crystal  system  functional  distance from the O atom to its nearest neighbour, B (charge +1) [Å]  displacement of the O atom from the lattice site (charge +1) [Å]  distance from the O atom to its nearest neighbour, B (charge 0) [Å]  displacement of the O atom from the lattice site (charge 0) [Å]  distance from the O atom to its nearest neighbour, B (charge -1) [Å]  displacement of the O atom from the lattice site (charge -1) [Å]
zinc blende boron phosphide  phosphorus-site oxygen  DD-RSH-CAM  1.67  0.34  1.63  0.42  1.46  0.54